[r²SCANh] BeGa2S4 [I-4]: calculated energy band gap = 3.9 eV
[r2SCAN] Sc2SbSe [Pmmn]: total magnetic moment per atom = 0.0 μB per atom
[r2SCAN] PtSnO4 [Pmc21, orthorhombic]: formation energy from the elements = -1.2 eV/atom
[r²SCAN+rVV10] In2SiTe5 [P-3m1, trigonal]: atomic volume = 32 Å³/atom